Computed values

WF6 adsorption on Ge(100)-2×1 with a single Cl on each atom of every dimer, coverage 0.78 per nm², intact by r2SCAN+rVV10 => adsorbate net charge from Bader analysis -0.05 e, adsorption-induced vacuum level shift -0.04 eV
SiMe3(NHSiMe3) adsorbed on hydroxylated monoclinic HfO2(-111), with 2.3 terminal OH and 2.3 bridging OH per nm², coverage 0.76 per nm², intact by r2SCAN+rVV10 => adsorbate net charge from Bader analysis 0.08 e, adsorption-induced vacuum level shift -0.64 eV
atomic S adsorbed on α-cristobalite SiO2(101) with 2.4 OSiMe3 and 2.4 OH per nm², coverage 0.61 per nm² by r2SCAN+rVV10 (remark: distant slab atoms move, so it may depend on the cell's size; one of several forms of this termination; at best metastable, as a reacted form is lower in r2SCAN+rVV10) => adsorbate net charge from Bader analysis -0.13 e, adsorption-induced vacuum level shift -0.06 eV, magnitude of the net Hirshfeld spin moment on the adsorbate 0.00 Bohr magnetons
adsorbed N2H4 on Mo(110) with preadsorbed (CH3)3CN at 1.7 per nm², 1.75 nm² cell by rev-vdW-DF2 => q_ads (Bader) 0.02 e, work-function difference between the surface with and without the adsorbate -0.47 eV, largest harmonic frequency of the adsorbed species 3328 cm⁻¹
CHCHCCO/Cu(111) by rev-vdW-DF2 => q_ads (Bader) -0.72 e, Δφ on adsorption at 0.9 nm² per adsorbate -0.26 eV, largest harmonic frequency of the adsorbed species 2986 cm⁻¹
OH adsorbed on Ir(111) precovered with 1.9 (EtCp) per nm², 1.61 nm² cell by rev-vdW-DF2 => q_ads (Bader) -0.47 e, work-function difference between the surface with and without the adsorbate 0.05 eV, largest harmonic frequency of the adsorbed species 3617 cm⁻¹
CHC adsorbed on Si-terminated IrSi(011) (axes b < a < c) by rev-vdW-DF2 => q_ads (Bader) -1.63 e, Δφ on adsorption at 1.57 nm² per adsorbate -0.15 eV, largest harmonic frequency of the adsorbed species 3067 cm⁻¹
atomic H adsorbed on Ni-terminated δ-Ni2Si(100) (axes b < a < c) precovered with 1.9 (EtCp) per nm², 1.57 nm² cell by rev-vdW-DF2 => q_ads (Bader) -0.48 e, work-function difference between the surface with and without the adsorbate 0.22 eV, largest harmonic frequency of the adsorbed species 1431 cm⁻¹
EtOH adsorbed on hydroxylated anatase TiO2(001), with 4.7 terminal OH per nm², coverage 0.78 per nm², intact by r2SCAN+rVV10 (remark: the real surface's reconstruction is left out) => adsorbate net charge from Bader analysis 0.09 e, adsorption-induced vacuum level shift -0.63 eV
HCl on an initially clean (110) surface of GaP, coverage 0.80 per nm², intact by r2SCAN+rVV10 (remark: at best metastable, as a reacted form is lower in r2SCAN+rVV10) => adsorbate net charge from Bader analysis 0.03 e, adsorption-induced vacuum level shift -0.37 eV
CHCHCHCH adsorbed on Ru(0001) by rev-vdW-DF2 => q_ads (Bader) -0.81 e, Δφ on adsorption at 1.02 nm² per adsorbate -0.65 eV, largest harmonic frequency of the adsorbed species 3056 cm⁻¹
PCl3 adsorbate on a clean CoSi2(111) substrate ending in a Si/Co/Si trilayer, coverage 0.91 per nm², intact by r2SCAN+rVV10 (remark: at best metastable, as a reacted form is lower in r2SCAN+rVV10) => adsorbate net charge from Bader analysis -0.13 e, ΔΦ_ads -0.15 eV
Ni(cyclo[CCHCHCHCH])Cp adsorbed on Ni(111) by rev-vdW-DF2 => q_ads (Bader) -0.31 e, Δφ on adsorption at 1.32 nm² per adsorbate -1.02 eV, largest harmonic frequency of the adsorbed species 3151 cm⁻¹
atomic fluorine adsorbed on the GaN(10-10) surface with one NH2 on each topmost Ga atom and one H on each topmost N atom, coverage 1.01 per nm² by r2SCAN+rVV10 (remark: at best metastable, as a reacted form is lower in r2SCAN+rVV10) => adsorbate net charge from Bader analysis -0.83 e, adsorption-induced vacuum level shift 0.24 eV, magnitude of the net Hirshfeld spin moment on the adsorbate 0.00 Bohr magnetons
CH3C(C)NH2/Rh(111) by rev-vdW-DF2 => q_ads (Bader) -0.21 e, Δφ on adsorption at 1.01 nm² per adsorbate -1.07 eV, largest harmonic frequency of the adsorbed species 3402 cm⁻¹
CH2 on CH3-covered, Al-terminated RuAl(100) (CH3 coverage 7.4 nm⁻²), 1.07 nm² cell by rev-vdW-DF2 => q_ads (Bader) -1.22 e, work-function difference between the surface with and without the adsorbate -0.03 eV, largest harmonic frequency of the adsorbed species 3094 cm⁻¹
TiCl4-adsorbed hydroxylated wurtzite ZnO(0001) slab with 5.6 bridging OH/nm², coverage 0.92 per nm², intact by r2SCAN+rVV10 (remark: the slab has an unscreened polarization field; a bond of the surface opens) => adsorbate net charge from Bader analysis -0.46 e, adsorption-induced vacuum level shift 1.97 eV
MoF6 adsorbed on bare NiSi(010), in the setting Pnma, whose b is the shortest axis, coverage 0.89 per nm², intact by r2SCAN+rVV10 (remark: partly dissociated, with a bond stretched by over 18%; the thin slab distorts; the surface is metastable, as it has a lower form; at best metastable, as a reacted form is lower in r2SCAN+rVV10) => adsorbate net charge from Bader analysis -1.78 e, ΔΦ_ads 0.98 eV, magnitude of the net Hirshfeld spin moment on the adsorbate 1.91 Bohr magnetons
SiCl2OCH3 adsorbed on the (10-12) facet of NbSi2 with Si as the terminating layer by rev-vdW-DF2 => q_ads (Bader) -0.66 e, Δφ on adsorption at 1.53 nm² per adsorbate -0.15 eV, largest harmonic frequency of the adsorbed species 3065 cm⁻¹
EtOH adsorbed on 4H-SiC(0001), with one H on each top Si atom, coverage 1.02 per nm², intact by r2SCAN+rVV10 => adsorbate net charge from Bader analysis -0.02 e, adsorption-induced vacuum level shift 0.25 eV
atomic Si adsorbed on Si-terminated Mo3Si(110) by rev-vdW-DF2 => q_ads (Bader) -0.14 e, Δφ on adsorption at 1.35 nm² per adsorbate 0.05 eV, largest harmonic frequency of the adsorbed species 298 cm⁻¹
CH on Co/Si-terminated CoSi(100) with 16.2 preadsorbed Si atoms per nm², 1.17 nm² cell by rev-vdW-DF2 (remark: the surface itself rearranges; the layer rearranges into a lower form than its reference; the layer is metastable) => q_ads (Bader) -1.92 e, work-function difference between the surface with and without the adsorbate 0.04 eV, largest harmonic frequency of the adsorbed species 2991 cm⁻¹
WF6 over fluorinated rutile SnO2(110) bearing F at 4.7 nm⁻² in terminal and 4.7 nm⁻² in bridging sites, coverage 0.78 per nm², intact by r2SCAN+rVV10 => adsorbate net charge from Bader analysis 0.00 e, adsorption-induced vacuum level shift -0.16 eV
SiF4 adsorbed on bare α-Al2O3(0001), coverage 0.73 per nm², intact by r2SCAN+rVV10 (remark: partly dissociated, with a bond stretched by over 18%; a bond of the surface opens) => adsorbate net charge from Bader analysis -0.10 e, adsorption-induced vacuum level shift 0.39 eV